We ran DFT-r2SCAN on ordered CaAu<sub>2</sub>Sn<sub>0.5</sub>Ge<sub>1.5</sub> (#115) and found that its interband contribution to ε<sub>2</sub> at 3 eV is 13 and its interband contribution to ε<sub>2</sub> at 5 eV is 6.1.